{"formula": "Sc5Fe", "sg": "C2/m", "case": "(110) surface, 12.2 Å film", "xc": "r2SCAN", "average DOS within approximately ±0.2 eV of the Fermi level [states/eV per atom]": 1.300}
{"formula": "KBr2", "sg": "C2/m", "xc": "HSEsol", "theoretical min. direct gap [eV]": 3.359}
{"formula": "zinc blende InP", "xc": "GW (G₀W₀@PBEsol)", "theoretical E_gap [eV]": 1.12, "observed": "band gap 1.3 eV (p-type)"}
{"formula": "Ti3IrCo2", "sg": "P4/mmm", "case": "neutral Ti vacancy (8-fold site), 24-atom cell", "xc": "r2SCAN", "remark": "doubtful", "maximum local spin moment [μB]": 1.299}
{"formula": "Pd7Ag2", "sg": "P-31m", "xc": "PBEsol", "average DOS within approximately ±0.2 eV of the Fermi level [states/eV per atom]": 1.379, "G_VRH [GPa]": 55.69, "E_Hill [GPa]": 151.7, "stiffness matrix element C11 [GPa]": 281.5, "stiffness matrix element C12 [GPa]": 143.9, "stiffness matrix element C13 [GPa]": 126.0}
{"formula": "Fe3CoNi12", "sg": "Amm2", "xc": "r2SCAN", "V/N [A^3/atom]": 10.8}
{"formula": "Pt8In2P", "sg": "P4/mmm", "case": "neutral In interstitial, 33-atom cell, from the pure elements", "xc": "HSE06", "remark": "doubtful: it includes the strain energy of another functional's geometry", "formation enthalpy [eV]": 2.55}
{"formula": "NbGa5Se9", "sg": "P1", "case": "dopants on nearby sites", "xc": "PBEsol0", "remark": "doubtful: it includes the strain energy of another functional's geometry", "pairwise interaction energy ΔE_int (positive = repulsive) [eV]": -0.936}
{"formula": "Ta2PdSe6", "sg": "C2/m", "case": "neutral palladium-site vacancy, supercell size: 45 atoms, reference: pure elements", "xc": "vdW-DF-C09", "remark": "doubtful: it includes the strain energy of another functional's geometry", "formation enthalpy [eV]": 2.00}
{"formula": "FeGe2", "sg": "I4/mcm", "xc": "r²SCAN+rVV10", "average DOS within approximately ±0.4 eV of the Fermi level [states/eV per atom]": 0.403, "spin polarization near E_F [%]": -5.54, "maximum local spin moment [μB]": 1.845, "observed": "ordered moment 1 μB (for Fe, 4.2 K, approximate)"}
{"formula": "Hg2Al3GaSe4Te4", "sg": "C2", "xc": "PBEsol", "electron effective mass [m₀]": 0.14}
{"formula": "NbPdSi", "sg": "Pnma", "case": "(110) surface, 8.1 Å thick layer", "xc": "HSE06", "work function φ [eV]": 4.07}
{"formula": "Cs3Li3As2", "sg": "R-3m", "case": "neutral cesium-site vacancy (18-fold site), 32 atoms per supercell", "xc": "PBEsol", "remark": "doubtful: the moment doesn't fit the electron count, so bands are partly filled on this k-mesh", "total magnetic moment per cell [μB]": 0.689, "maximum local spin moment [μB]": 0.039}
{"formula": "FrNa2Bi", "case": "(010) slab, approximately 8 Å thick, indexed in the ordered unit cell, with Li on the outermost Na sites", "xc": "HSE06", "E_vac − E_CBM [eV]": 2.62}
{"formula": "Ba2ZnSe3", "sg": "Pnma", "case": "neutral interstitial selenium, supercell size: 48 atoms, reference: pure elements", "xc": "PET-MAD-S 1.6 (machine-learned potential)", "formation enthalpy [eV]": 1.54}
{"formula": "RbNa2AuO2", "sg": "Pnnm", "case": "calcium substitutional on sodium, 1 of 16 replaced", "xc": "DD-RSH-CAM", "remark": "doubtful", "total magnetic moment per cell [μB]": 1}
{"formula": "Ba2Au4Zn3Ga", "sg": "P-4m2", "case": "neutral gold-site vacancy (site 1 of 3), supercell size: 30 atoms, reference: pure elements", "xc": "PET-MAD-S 1.6 (machine-learned potential)", "formation enthalpy [eV]": 1.15}
{"formula": "In5AlP5As", "sg": "Pm", "case": "neutral aluminum-on-indium antisite (site 5 of 5), 24 atoms per supercell", "xc": "HSE06", "theoretical largest gap near E_F [eV]": 1.514, "theoretical electronic gap between occupied and empty levels [eV]": 1.514}
{"formula": "NbIr", "sg": "P2_1/m", "xc": "HSE06", "average DOS within approximately ±0.2 eV of the Fermi level [states/eV per atom]": 0.503, "Fermi-surface average of v_F [10⁵ m/s]": 6.278}
{"formula": "Nb2WMo", "sg": "P4/mmm", "xc": "r2SCAN", "average DOS within approximately ±0.2 eV of the Fermi level [states/eV per atom]": 0.581, "Fermi-surface average of v_F [10⁵ m/s]": 7.551}
{"formula": "YSc2Pt9", "sg": "P4/mmm", "case": "neutral scandium-site vacancy, 24 atoms per supercell", "xc": "PBEsol", "average DOS within approximately ±0.4 eV of the Fermi level [states/eV per atom]": 0.759}
{"formula": "Zr3Ir2PdAl3", "sg": "P-62m", "xc": "PBEsol", "formation enthalpy [eV per atom]": -0.90}
{"formula": "Cu3SbSe4", "sg": "I-42m", "case": "ruthenium substitutional on antimony, 1 of 4 replaced", "xc": "HSE06", "average DOS within approximately ±0.4 eV of the Fermi level [states/eV per atom]": 0.171}
{"formula": "La3InSn3", "sg": "P-1", "case": "neutral lanthanum-site vacancy (8-fold site), 28 atoms per supercell", "xc": "LDA", "average DOS within approximately ±0.4 eV of the Fermi level [states/eV per atom]": 0.640}